Computed values

## GaHfSe (space group P4/nmm)
DFT-r2SCAN results
reflectance (450 nm): 35 %
reflectance (550 nm): 35 %
reflectance (633 nm): 41 %
reflectance (650 nm): 41 %

## NbCoGa (space group P63/mmc)
DFT-r2SCAN results
reflectance (450 nm): 53 %
reflectance (550 nm): 59 %
reflectance (633 nm): 60 %
reflectance (650 nm): 60 %

## Y2Pt9Zn (space group P4/mmm, #123)
DFT-r2SCAN results
reflectance (450 nm): 66 %
reflectance (550 nm): 59 %
reflectance (633 nm): 52 %
reflectance (650 nm): 51 %

## Zr4Ni2Al5 (space group P2/m, #10)
DFT-r2SCAN results
reflectance (450 nm): 54 %
reflectance (550 nm): 54 %
reflectance (633 nm): 55 %
reflectance (650 nm): 55 %

## Sc4MgRhIr2 (space group R-3m)
DFT-r2SCAN results
reflectance (450 nm): 34 %
reflectance (550 nm): 47 %
reflectance (633 nm): 58 %
reflectance (650 nm): 58 %

## LuFe2 (space group P6_3/mmc, #194)
DFT-r2SCAN results
reflectance (450 nm): 54 %
reflectance (550 nm): 56 %
reflectance (633 nm): 55 %
reflectance (650 nm): 55 %

## Ta5Mo2 (space group P-1, #2)
DFT-r2SCAN results
reflectance (450 nm): 52 %
reflectance (550 nm): 55 %
reflectance (633 nm): 56 %
reflectance (650 nm): 57 %

## ThTc2Si2 (space group I4/mmm, #139)
DFT-r2SCAN results
reflectance (450 nm): 43 %
reflectance (550 nm): 39 %
reflectance (633 nm): 44 %
reflectance (650 nm): 46 %

## Sr2Ca3Mg (space group Cmmm)
DFT-r2SCAN results
reflectance (450 nm): 59 %
reflectance (550 nm): 69 %
reflectance (633 nm): 75 %
reflectance (650 nm): 75 %

## LuPtAl (space group Pnma, #62)
DFT-r2SCAN results
reflectance (450 nm): 49 %
reflectance (550 nm): 50 %
reflectance (633 nm): 55 %
reflectance (650 nm): 55 %

## LaIrIn2Te (space group P4/mmm)
r2SCAN+rVV10 results
reflectance (450 nm): 41 %
reflectance (550 nm): 41 %
reflectance (633 nm): 39 %
reflectance (650 nm): 38 %

## FePt2 (space group Cmcm, #63)
DFT-r2SCAN results
reflectance (450 nm): 62 %
reflectance (550 nm): 64 %
reflectance (633 nm): 66 %
reflectance (650 nm): 65 %

## Ba6AuZn5 (space group Cmmm, #65)
DFT-r2SCAN results
reflectance (450 nm): 63 %
reflectance (550 nm): 56 %
reflectance (633 nm): 47 %
reflectance (650 nm): 47 %

## ScAlSn (space group Cmcm, #63)
DFT-r2SCAN results
reflectance (450 nm): 55 %
reflectance (550 nm): 52 %
reflectance (633 nm): 54 %
reflectance (650 nm): 54 %

## BaSrMgRh (space group R3m)
r2SCAN+rVV10 results
reflectance (450 nm): 51 %
reflectance (550 nm): 48 %
reflectance (633 nm): 48 %
reflectance (650 nm): 50 %

## Sr3Ga2Sn3 (space group Cmcm)
DFT-r2SCAN results
reflectance (450 nm): 56 %
reflectance (550 nm): 53 %
reflectance (633 nm): 49 %
reflectance (650 nm): 49 %